Formula & Symmetry & Functional & Static dielectric constant \\
\hline
antiperovskite Na$_3$TeH & - & r2SCAN & 11.2 \\
Mg2Cd2Se2TeS & P1 & PBEsol & 9.0 \\